Computed values

compound; space group; case; functional; remark; result
tetragonal ordered Ir₂Mg₀.₅Zn₀.₅Al; I4/mmm, tetragonal; -; DFT (PBEsol); -; "N(E) within ~0.4 eV of EF 0.382 states/eV per atom; arithmetic mean of the Voigt and Reuss shear moduli 120.5 GPa; VRH Young's modulus 306.7 GPa; maximum phonon frequency at Γ (simulation cell) 381.9 cm-1; ΔH_mix relative to Ir₂ZnAl (P4/mmm) and Ir₂MgAl (P4/mmm) -5.554 meV/atom; Poisson's ratio (Voigt–Reuss–Hill average) 0.273"
ZrAuZn4; P6/mmm; neutral Zn-on-Zr antisite, 36-atom cell; v2-sregTM; -; N(E) within ~0.4 eV of EF 0.354 states/eV per atom
hexagonal Zr₆Sn₂Ge; P6̄2m, hexagonal; -; r2SCAN meta-GGA; -; N(E) within ~0.4 eV of EF 0.538 states/eV per atom
orthorhombic BaIr₂Sn₂; Cmme, orthorhombic; Ir-site Pt (Pt_Ir) (4-fold site), substituted fraction x = 1/12; DFT (PBEsol); -; N(E) within ~0.4 eV of EF 0.622 states/eV per atom
tetragonal In₂Au₂Sn₃; I4mm, tetragonal; In-site Ag (Ag_In) (12-fold site), substituted fraction x = 1/10; optB88-vdW; -; N(E) within ~0.4 eV of EF 0.397 states/eV per atom
Ti4Al; C2/c; -; r²SCAN+SOC; doubtful: the average over energy may be far from the value at the Fermi level itself, and can even change the other way; N(E) within ~0.4 eV of EF 1.210 states/eV per atom
monoclinic ZrFeCo₂; C2/m, monoclinic; neutral Zr monovacancy (V_Zr) (20-fold site), supercell size: 36 atoms; DFT (PBEsol); doubtful: it relaxed to a cell whose proportions differ from the given one's by over 8%; "N(E) within ~0.4 eV of EF 1.220 states/eV per atom; near-EF spin polarization -18.20 %; total spin moment ms of the cell 26.63 μB; maximum site-projected spin moment 2.194 μB"
monoclinic Pt₃Pd₄Au; C2/m, monoclinic; neutral Pt monovacancy (V_Pt) (next to 8 Pd and 4 Pt), supercell size: 32 atoms; HSE06 hybrid DFT; -; N(E) within ~0.4 eV of EF 1.050 states/eV per atom
Sc12In3Sn; P4/mmm; -; r²SCAN+rVV10; doubtful: the average over energy may be far from the value at the Fermi level itself, and can even change the other way; N(E) within ~0.4 eV of EF 1.456 states/eV per atom
cubic MgLa₃O; Pm3̄m, cubic; neutral Mg antisite on the La site (Mg_La), supercell size: 40 atoms; r²SCAN+SOC; -; N(E) within ~0.4 eV of EF 0.811 states/eV per atom
tetragonal Ti₂MoCu; P4/mmm, tetragonal; Ti-site Mn (Mn_Ti), substituted fraction x = 1/16; DFT (PBEsol); -; "N(E) within ~0.4 eV of EF 0.963 states/eV per atom; near-EF spin polarization -0.11 %; total spin moment ms of the cell 1.142 μB; maximum site-projected spin moment 1.565 μB"
L12 TaCo3; Pm-3m; Au substituting for Ta, 1 in 8; DFT (PBEsol); -; "N(E) within ~0.4 eV of EF 1.162 states/eV per atom; near-EF spin polarization -35.62 %; total spin moment ms of the cell 15.96 μB; maximum site-projected spin moment 0.896 μB"
hexagonal Zr₃C₂Si; P6₃/mmc, hexagonal; -; rVV10; -; N(E) within ~0.4 eV of EF 0.295 states/eV per atom
tetragonal La₁₄InSn; P4/mmm, tetragonal; neutral La monovacancy (V_La) (site 1 of 5), supercell size: 32 atoms; HSE06 hybrid DFT; -; N(E) within ~0.4 eV of EF 1.118 states/eV per atom
rhombohedral VSb₃Se₈; R3̄m, rhombohedral; -; rVV10; -; "N(E) within ~0.4 eV of EF 0.523 states/eV per atom; near-EF spin polarization 13.36 %; arithmetic mean of the Voigt and Reuss shear moduli 16.02 GPa; VRH Young's modulus 41.66 GPa; elastic constant C11 88.69 GPa; elastic constant C12 30.47 GPa"
monoclinic HfPtSi; P2₁/m, monoclinic; neutral Pt monovacancy (V_Pt) (next to 6 Hf, 2 Pt and 4 Si), supercell size: 36 atoms; r2SCAN meta-GGA; -; N(E) within ~0.4 eV of EF 0.290 states/eV per atom
orthorhombic Sc₂CuSi₃; Fmmm, orthorhombic; Sc-site Lu (Lu_Sc) (next to 2 Cu and 10 Si), substituted fraction x = 1/12; r2SCAN meta-GGA; -; N(E) within ~0.4 eV of EF 0.324 states/eV per atom
L12 Pt₃Ag; -; -; AM05; -; N(E) within ~0.4 eV of EF 0.908 states/eV per atom
hexagonal Nb₂NiAl₃; P6₃/mmc, hexagonal; neutral Al antisite on the Nb site (Al_Nb), supercell size: 36 atoms; HSE06 hybrid DFT; -; N(E) within ~0.4 eV of EF 0.357 states/eV per atom
trigonal ordered Ta₀.₂₅Nb₀.₇₅Co₂; P3m1, trigonal; -; MS-PBEl; -; "N(E) within ~0.4 eV of EF 1.342 states/eV per atom; near-EF spin polarization -11.40 %; maximum site-projected spin moment 1.556 μB"
tetragonal SrAg₂GaSn; I4mm, tetragonal; -; r2SCAN meta-GGA; -; N(E) within ~0.4 eV of EF 0.409 states/eV per atom
Fe4B3; C2/c; -; DFT-LDA; -; "N(E) within ~0.4 eV of EF 0.635 states/eV per atom; near-EF spin polarization -32.96 %; maximum site-projected spin moment 1.859 μB"
NiPdZn10; Imm2; -; r2SCAN meta-GGA; -; "N(E) within ~0.4 eV of EF 0.274 states/eV per atom; ΔH_mix relative to PdZn₅ (P6̄2m) and NiZn₅ (P6̄2m) 1.390 meV/atom"
tetragonal Sc₂NbZn; P4/mmm, tetragonal; -; DFT-LDA; doubtful: the average over energy may be far from the value at the Fermi level itself, and can even change the other way; N(E) within ~0.4 eV of EF 0.972 states/eV per atom